Simulation summary

Ge3Si3N8 (No. 6), In_Si (site 2 of 3), 1 in 6
functional: GGA-PBEsol
lattice constant a: 7.986 Å
lattice constant b: 3.041 Å
lattice constant c: 7.920 Å
mean distance from the doped site to its 4 nearest neighbours: 2.026 Å
change in volume per atom: 4.985 %

Zn3Ga2O6 (R3m), N substituting for O (site 5 of 6), 5.56% N
functional: GGA-PBE
lattice constant a: 3.248 Å
lattice constant c: 42.02 Å
mean distance from the doped site to its 4 nearest neighbours: 2.062 Å
change in volume per atom: 0.333 %